First-principles data

We ran DFT (PBEsol) on the (100) surface of Pd3Au3Cu2 (space group Immm) (3.9 Å film) and found that its DOS near EF (about ±0.2 eV) is 0.660 states/eV per atom.
We ran DFT (r2SCAN) on Sb substituting for Si (5-fold site) in monoclinic ZrNi₂Si₃ (space group C2/m) (1 out of 24) and found that its DOS near EF (about ±0.4 eV) is 0.353 states/eV per atom.
We ran DD-RSH-CAM on a neutral In antisite on the Sc site (site 3 of 3) in orthorhombic Sc₃InGa₂N₆ (space group Amm2) (periodic cell with 24 atoms) and found that its theoretical widest band gap in the vicinity of the Fermi level is 2.248 eV and its theoretical electronic gap between occupied and empty levels is 2.248 eV.
When NiAuSn4 (space group P21/c) is calculated with r²SCAN+rVV10, the average volume per atom is 22.8 A^3/atom.
When the (110) surface of NiO2F (space group C2221) (4.0 Å film) is calculated with DFT (r2SCAN), the theoretical energy gap is 0.00 eV.
We ran DFT (r2SCAN) on tetragonal In₄AlSb₅(100) surface (space group I-4m2) (slab thickness = 9.1 Å) and found that its theoretical direct gap Eg,dir is 1.006 eV.
We ran optB88-vdW on a neutral Sb vacancy in La2YSb2 (space group P4/mbm) (30-atom cell) and found that its DOS near EF (about ±0.4 eV) is 1.067 states/eV per atom.
We ran HISS on orthorhombic Na₅InO₄(010) surface (space group Pmmn) (slab thickness = 15.2 Å) (remark: doubtful: it includes the strain energy of another functional's geometry) and found that its surface energy is 0.76 J/m^2.
We ran DFT (PBEsol) on Si substituting for Al (14-fold site) in FeAl2 (space group Fd-3m) (1 in 16) and found that its lattice parameter a is 10.80 Å, its average bond length at the dopant site (14 nearest neighbors) is 2.766 Å and its volume change per atom is -0.487 %.
We ran vdW-DF3-opt2 on orthorhombic TiNb₅Mo₆(001) surface (space group Immm) (slab thickness = 20.3 Å) (remark: doubtful: it includes the strain energy of another functional's geometry) and found that its surface energy is 2.80 J/m^2.
When Ta substituting for Ag in 3R-AgInO₂ (1 out of 7) is calculated with DFT (PBEsol), the net spin magnetic moment per cell is 2 μB.
We ran MVS on Cs substituting for K in cubic K₂Pt (space group Fm-3m) (1 out of 16) and found that its theoretical widest band gap in the vicinity of the Fermi level is 1.507 eV and its theoretical electronic gap between occupied and empty levels is 1.507 eV.
We ran WC on trigonal Pd₆BC (space group P312) and found that its DOS near EF (about ±0.4 eV) is 0.425 states/eV per atom.
When Pb substituting for Sn in tetragonal Ta₃Sn (space group P4/mmm) (1 out of 8) is calculated with hybrid DFT (HSE06), the substitution energy E_sub is 1.14 eV.
When a (110) film of SrLa4Ag5 (about 8 Å thick) is calculated with DFT (r2SCAN), the WF is 2.87 eV.
We ran DFT (r2SCAN) on hexagonal YbZnPb(10-10) surface (space group P6₃mc) (slab thickness = 12.2 Å) (remark: doubtful) and found that its surface energy is 1.05 J/m^2.
We ran DFT (PBEsol) on tetragonal PtPd₃(100) surface (space group I4/mmm) (slab thickness = 5.8 Å) and found that its DOS near EF (about ±0.2 eV) is 2.029 states/eV per atom.
When Ag substituting for Fe in CuAl2-type Fe₂B (1 out of 16) is calculated with hybrid DFT (HSE06), the DOS near EF (about ±0.4 eV) is 0.282 states/eV per atom, the spin polarization ratio near the Fermi energy is -10.37 %, the net spin magnetic moment per cell is 38.9 μB and the maximum local spin moment is 2.969 μB.
We ran DFT (r2SCAN) on trigonal Fe₂Mn (space group P-3m1) and found that its net magnetic moment μ is 1.85 μB/atom.
When orthorhombic HfWO₄(100) surface (space group Cmmm) (slab thickness = 13.5 Å) is calculated with OFR2, the WF is 4.43 eV.
When cubic ScPd₂Ga(110) surface (space group Fm-3m) (slab thickness = 11.1 Å) is calculated with DFT (r2SCAN), the DOS near EF (about ±0.2 eV) is 0.549 states/eV per atom.
We ran DFT (PBEsol) on the (101) surface of Cr4Ga (space group I4/m) (7.9 Å film) and found that its surface energy is 3.07 J/m^2.
When tetragonal K₂CdSnS₄ (space group I-42m) is calculated with SevenNet-l3i5 (machine-learned potential), the Hill-averaged shear modulus GH is 9.05 GPa, the Hill Young's modulus EH is 23.63 GPa, the elastic constant C11 is 32.65 GPa, the elastic constant C12 is 11.85 GPa, the elastic constant C13 is 7.20 GPa and the elastic constant C33 is 71.85 GPa.
When monoclinic HfNb₂Sn(010) surface (space group P2₁/m) (slab thickness = 7.2 Å) is calculated with DFT (PBEsol), the DOS near EF (about ±0.2 eV) is 1.202 states/eV per atom.
When tetragonal Ti₅In₄Ga(110) surface (space group P4/mmm) (slab thickness = 4.1 Å) is calculated with hybrid DFT (HSE06) (remark: doubtful: it includes the strain energy of another functional's geometry), the surface energy is 1.49 J/m^2.
We ran HSE06+SOC on CsK4CuO2Se (space group P4/mmm) and found that its theoretical widest band gap in the vicinity of the Fermi level is 2.563 eV and its theoretical electronic gap between occupied and empty levels is 2.563 eV.
We ran mBEEF on cubic Ca₆Mg₂O (space group Fm-3m) and found that its theoretical energy gap is 0.00 eV.
We ran OFR2 on a neutral Se vacancy (site 2 of 4) in Pb7SnSe8 (space group P-1) (32-atom cell, from the pure elements) (remark: doubtful: it includes the strain energy of another functional's geometry) and found that its defect formation energy is 2.42 eV.
When orthorhombic ScSbTe₃(010) surface (space group Pnma) (slab thickness = 6.3 Å) is calculated with WC, the theoretical direct gap Eg,dir is 0.445 eV.
When orthorhombic In₄AlP₃Sb₂ (space group Imm2) is calculated with hybrid DFT (HSE06), the ΔEf is -0.28 eV per atom.
When the (100) surface of MgAg8In2 (space group C2/m) (7.2 Å film) is calculated with vdW-DF-C09 (remark: doubtful), the DOS near EF (about ±0.2 eV) is 0.314 states/eV per atom.
We ran DFT (PBEsol) on tetragonal RuPd₂NiGe₂ (space group P4₂/nmc) and found that its bulk elastic modulus is 186 GPa.